| Formula | Case | Method | Remark | Result |
|---|---|---|---|---|
| aqueous cleavage of the Si-C bond of Si(OH)3-CH2Cl (a cluster model of a low-k film, as made or after a plasma) by OH⁻ | 3 further explicit waters, etchant at 1 mol/L, associative path | DLPNO-CCSD(T)/CBS//B3LYP-D4 plus ωB97M-V/SMD solvation | this method missed its lab check | complexation free energy at 25 °C (reactant complex minus separated reactants) -14.5 kJ/mol; ΔG$_{TS1}$ referenced to the separate reactants (Si–O bond making and H transfer, T = 25 °C) 44.2 kJ/mol; free energy of the adduct intermediate relative to the isolated reactants at 25 °C 8.8 kJ/mol; relative free energy of TS2 at 25 °C (Si-C cleavage and H transfer, separated reactants taken as zero) 79.1 kJ/mol; G(product complex) − G(separated reactants) at 25 °C -110.5 kJ/mol |
| H$_3$O⁺-assisted Si–C bond cleavage by HF in the low-k organosilicate cluster model SiF$_3$-CH$_3$ in aqueous solution | 3 further explicit waters, etchant at 1 mol/L, its parts already together, associative path | r2SCAN-D4/SMD//B3LYP-D4 | this method missed its lab check | complexation free energy at 25 °C (reactant complex minus separated reactants) 30.7 kJ/mol; Gibbs free energy change at 25 °C from the separated reactants to transition state 1 (Si-F bond-forming step) 50.9 kJ/mol; free energy of the adduct intermediate relative to the isolated reactants at 25 °C 44.1 kJ/mol; Gibbs energy of the second transition state relative to the separated reactants (Si-O forms, Si-C breaks and H transfer, 25 °C) 139.1 kJ/mol; G(product complex) − G(separated reactants) at 25 °C -47.0 kJ/mol |
| NH$_3$-mediated Sn–O bond scission in the SnO$_2$ model cluster Sn(OH)$_3$-OSn(OH)$_3$ in water | 3 further explicit waters, etchant at 1 mol/L, a path on which the metal first binds the new group | r2SCAN-D4/SMD//B3LYP-D4 | this method missed its lab check; includes the metal's uptake of water; the metal may hold too few waters; forms with a further bridge, which can be much lower, were left out | complexation free energy at 25 °C (reactant complex minus separated reactants) -107.1 kJ/mol; Gibbs free energy change at 25 °C from the separated reactants to transition state 1 (Sn-N bond-forming step) -65.7 kJ/mol; Gibbs free energy of the intermediate (bond intact, new non-water ligand on the metal) relative to the separated reactants at 25 °C -137.0 kJ/mol; ΔG$_{TS2}$ relative to the free reactants (Sn-O breaking, T = 25 °C) -78.7 kJ/mol; G(product complex) − G(separated reactants) at 25 °C -85.7 kJ/mol |
| aqueous hydrolysis of the silicon model compound Si(SiH$_3$)(OH)$_2$-SiH$_3$ at the Si-Si bond | 3 further explicit waters, in pure water, direct path with no adduct | LC-ωPBE-D3(BJ)/SMD//B3LYP-D4 | this method missed its lab check | complexation free energy at 25 °C (reactant complex minus separated reactants) 10.3 kJ/mol; Gibbs energy change ΔG at 25 °C on going from the separate reactants to the first transition state (in which Si–O forms, Si–Si breaks and H is transferred) 101.0 kJ/mol; intermediate free energy referenced to the free reactants (bond broken, entering group bonded to the centre, 25 °C) 87.5 kJ/mol; free energy of the hydrogen-transfer transition state TS2 with respect to the isolated reactants at 25 °C 84.6 kJ/mol; G(product complex) − G(separated reactants) at 25 °C -87.2 kJ/mol |